Simulation summary

Formula; Symmetry; Case; measured; Theory; Remark; Result
Mo₂O₆W; P4₂/mnm, No. 136; -; -; r2SCAN+U; -; average volume per atom 11.9 Å^3/atom
Hf₃N₂O₃; Cmcm, No. 63; -; -; r2SCANh; -; magnetic moment 0.00 Bohr magnetons per atom
Al₂O₃; R3m, No. 160; temperature: 300, grain: 1; Al2O3 (corundum, R-3c): thermal conductivity = 30 W/(m K) (in the basal plane, 298 K); HSE; -; "largest principal value of the lattice thermal conductivity tensor at room temperature (HSE06, phonon BTE) 17.35 W/m·K; HSE06-BTE average κ_lat at room temperature with no isotope scattering 16.89 W/m·K; four-phonon scattering rate normalized to the total rate for heat-carrying phonons at room temperature (BTE at the HSE06 level) 5.7 %; phonon mean-free-path at a normalised accumulated thermal conductivity of 0.5 at room temperature (Peierls–Boltzmann equation, HSE06) 16.3 nm; 300 K lattice thermal conductivity (LTC) along a from the Peierls–Boltzmann equation using HSE06 16.64 W/m·K; κL along b at room temperature (BTE, HSE06) 16.64 W/m·K"
CoFe₂Ni₃; Cmmm, No. 65; -; -; r²SCAN; -; "largest local moment 3.05 μB; μ0M 1.74 T; magnitude of the spin polarisation of the Fermi-level density of states 46 %; ferromagnetic stabilization energy relative to the lowest competing magnetic order 99 meV per magnetic atom"
ordered W₀.₅Mo₀.₅GeAs; Cm, No. 8; temperature: 300; -; HSE; -; "four-phonon scattering rate normalized to the total rate for heat-carrying phonons at room temperature (BTE at the HSE06 level) 2.7 %; phonon mean-free-path at a normalised accumulated thermal conductivity of 0.5 at room temperature (Peierls–Boltzmann equation, HSE06) 82.7 nm; relative increase in HSE06 κph at room temperature with all elements monoisotopic 7.9 %"
O₃SiSn₅; P2₁, No. 4; -; -; GGA-PBEsol; -; "elastic shear modulus 22 GPa; E 53 GPa"
BiCuSeTe; R3m, No. 160; temperature: 300, bands: hse06; -; Boltzmann transport with scattering in proportion to the density of states (r2SCAN's bands fitted to HSE06's, with spin-orbit coupling); -; thermoelectric power of the undoped compound at room temperature, with relaxation time inversely proportional to the density of states -151 μV/K
AlCo₂Rh₃S₈; R3̄m, No. 166; -; -; r2SCAN+rVV10; -; "elastic shear modulus 52 GPa; E 135 GPa"
AlB₆O₁₆Ti₃; Cm, No. 8; -; -; r2SCAN+U; the magnetic order is undecided; magnetic moment 0.04 Bohr magnetons per atom
C₂Sr; Cmce, No. 64; -; C2Sr (I4/mmm): density = 3.26 g/cm³ (X-ray density); HSE06+D3; -; "calculated direct gap Eg^dir 3.08 eV; calculated density 3.36 g/cm³; formation energy ΔEcp relative to the most competing phases 71 meV/atom"
La₂O₁₂PbTi₄; Amm2, No. 38; -; -; HSE; -; average volume per atom 12.4 Å^3/atom
Cr₃FeO₁₂Tb₄; P2₁/c, No. 14; -; -; r2SCAN+rVV10; -; average volume per atom 11.0 Å^3/atom
Fe₆GeSe₄Te₄; C222, No. 21; -; -; r²SCAN; -; magnetic moment 0.00 Bohr magnetons per atom
lizardite-1T (H₄Mg₃O₉Si₂); -; -; H4Mg3O9Si2 (chrysotile): formation enthalpy = -4364.4 kJ/mol, or -2.513 eV/atom (298.15 K); r2SCAN+rVV10; -; formation energy from the elements -2.46 eV/atom
B₂LaRhRu₂; Cccm, No. 66; -; -; r²SCAN; -; formation energy from the elements -0.57 eV/atom
ordered Mg₀.₂₅Zn₀.₇₅BeTe₂; P4̄, No. 81; -; -; HSE; -; magnetic moment 0.00 Bohr magnetons per atom